DFT results

With r2SCAN with semicore states, we obtain for a Ga atom (bonded to 4 O at 1.82 to 1.96 Å) in amorphous oxide of In and Ga in the atomic ratio 1:5 (defect-free quenched configuration #6) (remark: such values missed their lab check; a learned potential made the glass) a ⁷¹Ga quadrupole coupling C_Q (eQV_zz/h) of -20.6 MHz.
With r2SCAN with semicore states, we obtain for a Ga atom (bonded to 4 O at 1.80 to 1.93 Å) in amorphous oxide of Ga and Zn in the atomic ratio 2:1 (defect-free quenched configuration #7) (remark: such values missed their lab check; a learned potential made the glass) a ⁷¹Ga quadrupole coupling C_Q (eQV_zz/h) of -19.0 MHz.
With HSE06 on r2SCAN geometries, we obtain for a Ga atom (bonded to 5 O; to 4 O without the defect; 3.67 Å from the defect) at an O vacancy (charge +2; the missing O was bonded to 2 Ga and 1 Zn; nearest metals Zn at 2.2 Å, Ga at 2.4 Å, Ga at 2.9 Å, Zn at 3.3 Å and Ga at 3.3 Å) in amorphous oxide of Ga and Zn in the atomic ratio 5:1 (remark: such values missed their lab check; a learned potential made the glass; includes a lasting rearrangement of the glass) a ⁷¹Ga quadrupole coupling C_Q (eQV_zz/h) of 17.7 MHz.
Calculations on a Ga atom (bonded to 4 O; 2.62 Å from the defect) at an O vacancy holding one H (charge +1; as H on metal; the missing O was bonded to 3 Ga; nearest metals Ga at 1.9 Å, Ga at 1.9 Å, Ga at 2.6 Å, In at 3.2 Å and Ga at 3.3 Å) in amorphous oxide of In and Ga in the atomic ratio 1:2 with r²SCAN (remark: such values missed their lab check; a learned potential made the glass) yield a ⁷¹Ga quadrupole coupling C_Q (eQV_zz/h) of 13.7 MHz and a quadrupole asymmetry parameter η of 0.31.
With r²SCAN, we obtain for a Ga atom (with a share of the trapped electrons; neighbours O at 1.82, 1.90 and 2.01 Å; nearest metal Ga at 2.48 Å; 1.53 Å from the defect) at an O vacancy with one H 2.6 Å away (charge -1; as H on metal; the missing O was bonded to 4 Ga; the metals nearest to the vacant site are Ga at 1.5 Å, Ga at 1.8 Å, Ga at 2.3 Å, Ga at 2.3 Å and Ga at 3.3 Å) in Ga$_{2}$O$_{3}$ with an amorphous structure (remark: such values missed their lab check; a learned potential made the glass; metals trap two of the electrons) a ⁷¹Ga quadrupole coupling C_Q (eQV_zz/h) of -31.8 MHz and a quadrupole asymmetry parameter η of 0.39.
Calculations on a Ga atom (neighbours O at 1.84, 1.85 and 1.99 Å; H at 1.56 Å; nearest metal Ga at 2.99 Å; 1.56 Å from the defect) at an O vacancy holding two H (charge 0; as two H on metals; the missing O was bonded to 2 Ga and 1 Zn; nearest metals Ga at 1.8 Å, Ga at 2.4 Å, Zn at 2.6 Å, Ga at 3.0 Å and Ga at 3.6 Å) in a-InGaZnO (In:Ga:Zn = 1:4:1) with LAK on r2SCAN geometries (remark: such values missed their lab check; a learned potential made the glass; includes a lasting rearrangement of the glass) yield a ⁷¹Ga quadrupole coupling C_Q (eQV_zz/h) of 26.9 MHz and a quadrupole asymmetry parameter η of 0.75.
Calculations on a Ga atom (bonded to 4 O; to 5 O without the defect; 3.05 Å from the defect) at an O vacancy holding one H (charge -1; as H on metal; the missing O was bonded to 1 Ga and 3 Zn; nearest metals Ga at 1.8 Å, Zn at 2.6 Å, Zn at 2.6 Å, Zn at 2.7 Å and Ga at 2.8 Å) in amorphous oxide of Ga and Zn in the atomic ratio 1:1 with r²SCAN (remark: such values missed their lab check; a learned potential made the glass; metals trap two of the electrons; includes a lasting rearrangement of the glass) yield a ⁷¹Ga quadrupole coupling C_Q (eQV_zz/h) of 22.3 MHz and a quadrupole asymmetry parameter η of 0.45.